Simulation summary

a-SiO2 (4.1 OH/nm²), etch step (*O)3SiCl + HF(g) → (*O)2SiClF + *OH (HF breaking the Si-O back bond), at the Si that starts bonded to O at 1.61, O at 1.63, O at 1.64 and Cl at 2.01 Å, whose 1.64 Å bond breaks, 1.45 nm² cell | r²SCAN+rVV10 (remark: one patch of a glass that a learned potential made; one site of one small amorphous model; the surface is metastable, as it has a lower form) | Si-F distance at the transition state (a bond that the reaction forms): 2.00 Å | O-H distance at the transition state (a bond that the reaction forms): 1.16 Å | scissile F–H bond length in the transition structure: 1.19 Å | scissile Si–O bond length in the transition structure: 1.78 Å | lower bound on the imaginary frequency of the transition state: 591 cm-1